First-principles data

NaGeBiTe3 (P3m1, no. 156) by SCAN => computed band gap Eg 1.02 eV
epsilon-FeSi (P213), -1.5% uniaxial strain along [110] by AK13 => computed band gap Eg 0.26 eV [measured: unstrained FeSi (B20, P213): band gap 0.06 eV (approximate value)]
cubic V3Si by HSE06 hybrid DFT => computed band gap Eg 0.00 eV [measured: band gap 0 eV (a metal, no gap)]
V4RhPt (F-43m, no. 216), +3.6% biaxial strain in the (001) plane, other dimensions held by DFT-LDA => computed band gap Eg 0.00 eV